Within DFT (r2SCAN), a neutral missing O atom (VO) (next to 2 Ru and 1 W) in WRuO4 (Cmmm, no. 65) (24 atoms per supercell) is found to have a mean outward relaxation of the nearest neighbours around the defect of -0.037 Å and a maximum host-atom displacement Δr_max of 0.103 Å.
Within r²SCAN+rVV10, Ni3AuSn6 (R-3m, no. 166) is found to have an average DOS within approximately ±0.2 eV of the Fermi level of 0.340 states/eV per atom.
Ti2WAl (Fm-3m, no. 225) was studied in HSE12, where its theoretical band gap equals 0.00 eV.
ZrNb3Ta2Au4 (Amm2, no. 38) was studied in DFT (r2SCAN), where its avg. distance from Zr to its 14 NNs equals 3.072 Å.
Within MACE-MPA-0 (machine-learned potential), the (0 1 0) face of Pb2SnS3 (Pmmn, no. 59) (6.2 Å slab) is found to have a surface energy γ of 0.38 J/m2.
Se incorporated on the S sublattice (SeS) (site 1 of 4) in CsCr5S8 (C2/m, no. 12) (site fraction 1/16) was studied in PBEsol0 (remark: not the ground state), where its theoretical largest E_g near the Fermi energy equals 2.091 eV, its theoretical occupied-unoccupied gap equals 2.091 eV, its total spin magnetic moment of the cell equals 30 μ_B and its maximum local spin moment equals 3.108 μ_B.
A neutral missing Cu atom (VCu) in NbPtCu4 (F-43m, no. 216) (24-atom host supercell, chemical potentials taken from the elemental phases) was studied in DFT (r2SCAN), where its formation energy equals 0.69 eV.
Neutral Pt on the Ga site (PtGa) in Pt2NiGa (P4/mmm, no. 123) (32 atoms per supercell) was studied in DFT (r2SCAN), where its mean outward relaxation of the nearest neighbours around the defect equals 0.019 Å and its maximum host-atom displacement Δr_max equals 0.053 Å.
Neutral I on the Cl site (ICl) in ordered InCl0.25I0.75 (Cmmm, no. 65) (32-atom host supercell, chemical potentials taken from the elemental phases) was studied in DFT (PBEsol) (remark: doubtful: the cell's symmetry or starting geometry may have kept it from a lower structure), where its formation energy equals 0.32 eV.
Within hybrid DFT (HSE06), CaMg3O4 (Pmmm) is found to have a theoretical largest E_g near the Fermi energy of 5.752 eV and a theoretical occupied-unoccupied gap of 5.752 eV.
Neutral Ge on the Ni site (GeNi) (5-fold site) in La2Ni3IrGe4 (P4mm, no. 99) (30-atom host supercell, chemical potentials taken from the elemental phases) was studied in DFT (r2SCAN), where its formation energy equals 0.46 eV.
The (1 0 0) face of ZrSnS4 (P21, no. 4) (18.7 Å slab) was studied in r²SCAN+D3(BJ)-ATM, where its theoretical band gap equals 0.91 eV.